Calculated properties

With rev-vdW-DF2, we obtain for the band of the rock of CH3 bonded to C (mixed with the C-C stretch of CH3 bonded to C; the 3rd highest in wavenumber of 5 such; 4 modes per cell) at the reacting site after the step O-SiMe3* + [AlMe2(OiPr)]2 → O-Al2Me3(OiPr)2* + SiMe4 (earlier: SiMe3(NMe2) binds at O-H and loses NMe2 as HNMe2) on (101)-oriented alpha-cristobalite SiO2 with 4.9 Q3 Si-OH surface sites per nm² (1.6 nm² per periodic cell) (remark: such values missed their lab check in r2SCAN+rVV10; the product may have lower forms) an intensity-weighted harmonic frequency ΣI_iω_i/ΣI_i of 909 cm⁻¹.